Calculated properties

We ran PBEsol on HSE06 geometries on an N vacancy (charge -1; 4.2 Å into the GaN from the interface at the Ga face (0001) of GaN; nearest its centre are Ga at 1.8 Å, Ga at 1.8 Å and Ga at 1.8 Å) in a stack of pseudomorphic Al0.25Ga0.75N on GaN(0001) (remark: atoms' shifts narrowly missed their lab check; one small model of the interface; the alloy is an ordered stand-in) and found that its average initial-state Ga 2p BE shift due to the defect for the 2 atoms in the lower-valued of 2 groups 1.8 Å from its center is -0.30 eV, its initial-state Ga 2p core-level shift (CLS) in binding energy due to the defect for a single atom at 1.8 Å from its centre (higher in value of 2 inequivalent sites there) is -0.26 eV, its defect-induced Ga 2p BE shift in the initial-state approximation (one atom, 1.9 Å from the defect center) is -0.30 eV, its defect-induced initial-state N 1s binding-energy shift averaged over 3 atoms 3.0 Å from the defect center is -0.20 eV, its defect-induced initial-state N 1s binding-energy shift averaged over 2 atoms 3.1 Å from the defect center is -0.26 eV and its defect-induced Ga 2p BE shift in the initial-state approximation (one atom, 3.2 Å from the defect center) is -0.38 eV.